formula; case; theory; remark; ¹⁷O QCC (C_Q) [MHz]
reduced-density amorphous InGaZnO4 (ρ = 5.24 g cm⁻³); O atom (bonded to 1 In, 1 Ga and 1 Zn at 1.82 to 2.02 Å), defect-free, quenched sample 5; r2SCAN with semicore states; "such values missed their lab check; a learned potential made the glass"; 5.31